Simulation summary

ScInCdSe3 (space group Cmcm), on the lattice of ScInZnSe3 by DFT-HSE06 => computed smallest direct gap 2.227 eV
SnTeS$_{4}$ (space group No. 12) by rVV10 => formation energy -0.3 eV per atom
Cu2MnSiSe4 (space group I-42m) by M06-SX => computed band gap 2.1 eV
Ru$_{5}$Ge (ruthenium germanide) (space group No. 10), +2% strain along the [010] axis, no transverse cell relaxation by DFT-r2SCAN => lowest optical phonon at the zone centre (negative if imaginary) 32.50 cm⁻¹
RbNaS (rubidium sodium sulfide) (space group No. 129) by PET-OMAD-S+D3(BJ) (machine-learned potential) => formation energy -1.2 eV per atom
c-Si by PET-MAD-S 1.6 (machine-learned potential) => mean lattice thermal conductivity at 300 K 159.6 W/(m K), mean lattice thermal conductivity at 300 K with a single isotope of each element 170.4 W/(m K) [experiment: thermal conductivity 149 W/(m K) (cubic, single crystal)]
Mg$_{5}$PdZn intermetallic (space group No. 123) by SG4 => density of states within about 0.2 eV of the Fermi level 0.376 states/eV per atom, shear modulus (Hill average) 28.84 GPa, Young's modulus (Hill average) 73.12 GPa, elastic constant C11 98.75 GPa, elastic constant C12 21.86 GPa, elastic constant C13 41.50 GPa
CuIn2 (space group P4/mmm) by PET-OMat-S (machine-learned potential) => volume 22 Å³ per atom
AuAs (gold arsenide) (space group No. 129) by DFT (LDA) (remark: doubtful) => density of states within about 0.2 eV of the Fermi level 0.292 states/eV per atom, mean Fermi velocity 6.556 10⁵ m/s
Tl2Ti2O7 (space group C2/m) by DFT-r2SCAN => mean electronic relative permittivity 4.918, long-wavelength refractive index (mean over directions) 2.218
rutile SnO$_{2}$ (space group No. 136), +2.4% axial strain in the [001] direction by DFT-HSE06 => computed band gap 2.6 eV [experiment: unstrained SnO2 (tetragonal, P42/mnm): band gap 3.54 eV (300 K)]
YHfNO$_{2}$ (space group No. 24) by DFT-PBEsol => lowest optical phonon at the zone centre (negative if imaginary) 11.20 cm⁻¹, mean electronic relative permittivity 5.936, long-wavelength refractive index (mean over directions) 2.436
Sr$_{3}$GeO (space group No. 221), fixed Ca$_{3}$GeO cell by SOGGA => computed band gap 0.0 eV
AgLaCoAl$_{2}$ intermetallic (space group No. 123) by DFT-PBEsol => formation energy -0.2 eV per atom
Nb$_{2}$GaAl$_{3}$ intermetallic (space group No. 166), pressure: 6 GPa by DFT-r2SCAN => volume 15 Å³ per atom
Ti$_{2}$VSi$_{2}$ (titanium vanadium silicide) (space group No. 127) by DFT-HSE06 => density of states within about 0.2 eV of the Fermi level 0.354 states/eV per atom